{"compound": "SiH2 on hydroxylated α-Al2O3(0001) with 15.3 bridging OH per nm²", "system": "coverage 0.73 per nm², intact", "method": "HSE06-D3//r2SCAN+rVV10", "remark": "not checked against measurements", "E_ad (negative values indicate attraction to the surface) [eV]": -2.06}
{"compound": "bis(N,N'-diisopropylacetamidinato)magnesium adsorbed on α-cristobalite SiO2(101) with 4.9 single silanols per nm²", "system": "coverage 0.61 per nm², intact", "method": "HSE06-D3//r2SCAN+rVV10", "remark": "the same calculation in r2SCAN+rVV10 missed its lab check; at best metastable, as a reacted form is lower in r2SCAN+rVV10", "E_ad (negative values indicate attraction to the surface) [eV]": -1.57}
{"compound": "HF at the mono-F-terminated Si(111) surface, one F per topmost Si", "system": "coverage 0.87 per nm², intact", "method": "HSE06-D3//r2SCAN+rVV10", "remark": "not checked against measurements; an idealized termination", "E_ad (negative values indicate attraction to the surface) [eV]": -0.05}
{"compound": "RuCp2 adsorbed on fluorinated monoclinic HfO2(-111), with 18.3 F per nm²", "system": "coverage 0.76 per nm², intact", "method": "HSE06-D3//r2SCAN+rVV10", "remark": "not checked against measurements; the surface is metastable, as it has a lower form", "E_ad (negative values indicate attraction to the surface) [eV]": -0.68}